DFT results

DFT-r2SCAN run on ZrNiPtIn (F-43m, #216) finished: N_4d(EF) of Zr in states/(eV·Zr atom) = 0.83, N_3d(EF) of Ni in states/(eV·Ni atom) = 0.90, N_5d(EF) of Pt in states/(eV·Pt atom) = 0.34, N_5s(EF) of In in states/(eV·In atom) = 0.033, N_5p(EF) of In in states/(eV·In atom) = 0.37
DFT-r2SCAN run on Sc2Zn3Al (P6_3/mmc, #194) finished: N_3d(EF) of Sc in states/(eV·Sc atom) = 1.42, N_3d(EF) of Zn in states/(eV·Zn atom) = 0.016, N_3p(EF) of Al in states/(eV·Al atom) = 0.26
DFT-r2SCAN run on CoNiZn2 (P4/mmm, #123) finished: N_3d(EF) of Co in states/(eV·Co atom) = 0.34, N_3d(EF) of Ni in states/(eV·Ni atom) = 0.37, N_3d(EF) of Zn in states/(eV·Zn atom) = 0.009
DFT-r2SCAN run on BaCu2Au9 (I4_1/amd, #141) finished: N_5d(EF) of Ba in states/(eV·Ba atom) = 0.36, N_3d(EF) of Cu in states/(eV·Cu atom) = 0.086, N_5d(EF) of Au in states/(eV·Au atom) = 0.080